Calculated properties

formula	space group	method	result
LaLiNa₂Br₆	#146	r2SCAN+rVV10	formation energy relative to the convex hull 59 meV per atom; cohesive energy of the solid 3.63 eV per atom; D_calc 3.72 g/cm³
Li₂MnVP₂O₈F₂	#2	r2SCAN+U	formation energy relative to the convex hull 8 meV per atom; D_calc 3.31 g/cm³